Calculated properties

cuprite (red copper oxide) (ε_[111] = -1.5%, uniaxial) was studied in PET-MAD-S 1.6 (machine-learned potential), where its lowest zone-center optical phonon frequency (negative if imaginary) equals 60.37 1/cm.
Within PET-OMAD-S (machine-learned potential), hcp Ag (P63/mmc) (-1% uniaxial strain along [0001]) is found to have a lowest zone-center optical phonon frequency (negative if imaginary) of 66.85 1/cm.
1T-hafnium(IV) selenide (shear strain of +0.75% between the [112̄0] and [0001] directions) was studied in r2SCAN+rVV10, where its lowest zone-center optical phonon frequency (negative if imaginary) equals 105.3 1/cm.
ordered Hg₀.₅Zn₀.₅S (P3m1) (-2.4% (0001) biaxial strain) was studied in PET-OMat-S+D3(BJ) (machine-learned potential), where its lowest zone-center optical phonon frequency (negative if imaginary) equals 34.65 1/cm.
Within PBE+D3(BJ), HfSSe (P2₁/m) (ε_[001] = +1.6%, uniaxial) is found to have a lowest zone-center optical phonon frequency (negative if imaginary) of 56.59 1/cm.
Within MACE-MPA-0 (machine-learned potential), Fe₂Co₃Ni (P3m1) is found to have a lowest zone-center optical phonon frequency (negative if imaginary) of 59.54 1/cm.
NiSi2 (Fm-3m) (-1.6% uniaxial strain along [001]) was studied in PET-OMAD-S (machine-learned potential), where its lowest zone-center optical phonon frequency (negative if imaginary) equals 310.0 1/cm.
Within PET-MAD-S 1.6 (machine-learned potential), TiNb₂TaC₄ (P2/m) is found to have a lowest zone-center optical phonon frequency (negative if imaginary) of 105.6 1/cm.
Within DFT-PBEsol, ordered In₀.₅Al₀.₅BP₂ (Amm2) (ε_[001] = +1%, uniaxial) is found to have a lowest zone-center optical phonon frequency (negative if imaginary) of 56.74 1/cm.
Within DFT-PBEsol, a sheet of zirconium(IV) telluride (biaxial in-plane strain ε = -0.75%) is found to have a lowest zone-center optical phonon frequency (negative if imaginary) of 97.20 1/cm.
Within MACE-MPA-0 (machine-learned potential), Li₂NbOsO₆ (R3̄) is found to have a lowest zone-center optical phonon frequency (negative if imaginary) of 133.6 1/cm.
Within PET-OMAD-S+D3(BJ) (machine-learned potential), BiTaC₂ (P6₃mc) (remark: doubtful: it relaxed to a cell whose proportions differ from the given one's by over 8%) is found to have a lowest zone-center optical phonon frequency (negative if imaginary) of -32.01 1/cm.